compound	case	theory	remark	result
elementary step SiHBr* + * → SiBr* + H* on Mo3Si(110) with Si termination	-	RPBE//rev-vdW-DF2	not checked against measurements	reaction energy with each species adsorbed separately 0.25 eV
pristine Ru(0001)	reaction Ru(tmm)(CO)3 → Ru(tmm)(CO)2* + CO* (Ru(tmm)(CO)3 = tricarbonyl(trimethylenemethane)ruthenium) at a full inhibitor layer of trimethylamine (bound by NMe3 → C3H8N* + ½ H2; 3.2 per nm²), less one molecule per cell,, 1.57 nm² periodic slab model	optB88-vdW//r²SCAN+rVV10	not checked against measurements; the inhibitors move aside, over an unknown barrier	E(adsorbed products) − E(separated reactants) -2.44 eV
aminated monoclinic HfO2(001), with 3.8 bridging NH2 and 3.8 bridging OH per nm²	reaction N-H* + HfCl4 → N-HfCl3* + HCl (first ligand exchange), 1.06 nm² cell	rev-vdW-DF2//r²SCAN+rVV10	not checked against measurements; other bonds change too	reaction energy after desorption of the gaseous product, relative to the separated reactants 0.04 eV; energy change from separated reactants to products still adsorbed on the surface -0.22 eV; energy needed to release the adsorbed product into the gas phase 0.26 eV
amorphous SiO2 surface bearing 4.1 OH groups per nm²	reaction Si(nBu)(OH)3 → C4H11O3Si* + H* (by O-H scission, opening one of the surface's Si-O bonds; Si(nBu)(OH)3 = butyltrihydroxysilane), 1.45 nm² periodic slab model	HSE06-D3(BJ)//r²SCAN+rVV10	not checked against measurements; one patch of a glass that a learned potential made; the slab has a lower form	ΔE, separated reactants → adsorbed products, annealed surface -1.81 eV
bimolecular surface reaction of Al(CH3)3Cl and WCl5 adsorbates to Al(CH3)2Cl and W(CH3)Cl5 adsorbates on the (110) face of tungsten	-	optB88-vdW//rev-vdW-DF2	this method puts whole depositions too far uphill; a bond is so stretched that an adsorbate may be little more than its pieces	reaction energy with each species adsorbed separately 2.83 eV
surface reaction BHCl2_ads → BCl2_ads + H_ads on single-crystal Mo(110)	-	rev-vdW-DF2	not checked against measurements	reaction energy with each species adsorbed separately 0.08 eV
surface reaction C2H5_ads → CH3CH_ads + H_ads on single-crystal Rh(211)	-	r²SCAN+rVV10//rev-vdW-DF2	not checked against measurements; the slab's lower magnetic state isn't used	reaction energy with each species adsorbed separately -0.23 eV
O-terminated TiN(111) with 1 ML O on the sites of the next N layer and H on 1/3 of the O atoms	reaction O-H* + RuCp2 → O-Ru(C5H5)* + CpH (RuCp2 = bis(cyclopentadienyl)ruthenium), 0.93 nm² periodic slab model	rev-vdW-DF2//r²SCAN+rVV10	not checked against measurements	E(adsorbed products) − E(separated reactants) 1.12 eV; overall energy change of reaction from isolated reactants to isolated products 1.06 eV; energy cost of desorbing the volatile by-product -0.06 eV
Si(110) slab with the remaining surface sites capped by H atoms	reaction Si2H5* + H* → SiH2* + SiH4(g) (elimination from an adsorbed fragment; the group's SiH3 leaves with the other site's H, and its Si atom bonds to that site) at two bonded surface atoms (Ge-Si2H5 and Ge-H), computational cell spanning 1.25 nm^2	rev-vdW-DF2//r²SCAN+rVV10	not checked against measurements	reaction energy to the separated products 1.50 eV; reaction energy (to the adsorbed products, before desorption) 1.31 eV; energy change on desorption of the product molecule (adsorbed → gas) 0.19 eV
model native oxide of Cu: Cu2O(100), bridging OH coverage 5.6 per nm²	reaction Si(nPr)(OMe)3 → Si(nPr)(OMe)2* + OMe* (Si(nPr)(OMe)3 = trimethoxy(propyl)silane), 1.43 nm² periodic slab model	HSE06-D3(BJ)//r²SCAN+rVV10	not checked against measurements; a product has no bond to the surface, and might desorb	ΔE, separated reactants → adsorbed products, annealed surface -1.29 eV
the reaction Ti(N(CH3)2)2* → Ti(CH3NCH2)(N(CH3)2)* + H* on Si/Ti-terminated C54-TiSi2(131) (axes a < b < c)	-	rev-vdW-DF2	this method puts whole depositions too far uphill	reaction energy with each species adsorbed separately 0.17 eV
α-AlF3(01-12) with one added AlF3 unit	ligand transfer F* + HCOOH → HCOO* + HF, which hands HCOO to the added Al atom (originally bonded to 5 F), 1.92 nm² cell	RPBE//r²SCAN+rVV10	not checked against measurements; the product has a lower form	ΔE_r from isolated reactants to desorbed products 0.66 eV; energy of the desorbed gaseous product relative to its adsorbed state 0.88 eV
the reaction Co(tmeda)Cl2* + AlH(CH3)2* → Co(tmeda)Cl* + AlH(CH3)2Cl* on Al/Co-terminated CoAl(110)	tmeda: tetramethylethylenediamine	rev-vdW-DF2	this method puts whole depositions too far uphill	reaction energy with each species adsorbed separately -0.42 eV
cyclo[CH(SiH)CHCHCHCH]* → Cp(ads) + SiH* on the Co/Si-terminated (100) surface of CoSi	-	rev-vdW-DF2	not checked against measurements	reaction energy with each species adsorbed separately 0.38 eV
Cl elimination from cyclo[CH(SiCl)CHCHCHCH]* to give cyclo[CH(Si)CHCHCHCH]* + Cl* on the Si-terminated (112) face of tetragonal MoSi2	-	optB88-vdW//rev-vdW-DF2	not checked against measurements; the surface itself rearranges	reaction energy with each species adsorbed separately -0.04 eV
otherwise clean (2×4)-reconstructed (001) surface of GaP with mixed dimers	reaction C2H5* → H* + C2H4(g) (β-hydride elimination; the group's β H atom goes to a surface P atom that is bonded to its site) at the two atoms of one dimer (Ga-C2H5 and bare P), 2.36 nm² simulation cell	r²SCAN+rVV10	not checked against measurements	ΔE_rxn (separated products) 1.08 eV; ΔE_rxn (adsorbed products, before desorption) 0.74 eV; energy needed to release the adsorbed product into the gas phase 0.35 eV